Calculated properties

DFT-PBEsol predicts that Mg4Rh2SnGe (space group P-6m2) has a density of states within about 0.2 eV of the Fermi level of 0.355 states/eV per atom, a shear modulus (Hill average) of 46.63 GPa, a Young's modulus (Hill average) of 119.8 GPa, an elastic constant C11 of 187.6 GPa, an elastic constant C12 of 105.1 GPa and an elastic constant C13 of 41.46 GPa.

DFT-r2SCAN predicts that the Nb2Mo(001) surface (space group I4/mmm) (9.7 Å film) has a density of states within about 0.2 eV of the Fermi level of 1.063 states/eV per atom.

r²SCAN+D3(BJ) gives the (100) surface of Be4B (space group P4/nmm) (8.3 Å film) a density of states within about 0.2 eV of the Fermi level of 0.167 states/eV per atom.

DFT-r2SCAN predicts that the Zr3Ta2C5(100) surface (space group C2/m) (14.0 Å film) has a density of states within about 0.2 eV of the Fermi level of 0.378 states/eV per atom.

DFT (LDA) gives a two-dimensional (2D) nanosheet of HfTiS2Se2 (space group P2/m) (1 layer) a density of states within about 0.2 eV of the Fermi level of 0.146 states/eV per atom.

DFT-PBEsol predicts that the BaRh2Zn2(100) surface (space group I4/mmm) (9.0 Å film) has a density of states within about 0.2 eV of the Fermi level of 0.651 states/eV per atom.

DFT-PBEsol predicts that the Mg3La3AuIn2(10-10) surface (space group P-62m) (13.3 Å film) has a density of states within about 0.2 eV of the Fermi level of 1.139 states/eV per atom.

HSE12 gives the Mg2PtAl(11-20) surface (space group P6_3/mmc) (10.9 Å film) a density of states within about 0.2 eV of the Fermi level of 0.303 states/eV per atom.

DFT-HSE06 predicts that a (0001) film of Ni2Sn3 (about 11 Å thick, with Pd for the outermost Ni) has a density of states within about 0.2 eV of the Fermi level of 0.420 states/eV per atom.

HISS predicts that the Sc2SbTe(11-20) surface (space group R-3m) (6.2 Å film) has a density of states within about 0.2 eV of the Fermi level of 0.346 states/eV per atom.

DFT-HSE06 gives the Mn3CoSi(001) surface (space group P2_13) (6.0 Å film) a density of states within about 0.2 eV of the Fermi level of 0.224 states/eV per atom, a spin polarisation near the Fermi level of 27.67 % and a largest spin moment on one atom of 4.140 μB.

DFT-r2SCAN predicts that the VPd2NiGe2(001) surface (space group P2_1/m) (7.2 Å film) has a density of states within about 0.2 eV of the Fermi level of 0.410 states/eV per atom, a spin polarisation near the Fermi level of 7.19 % and a largest spin moment on one atom of 2.299 μB.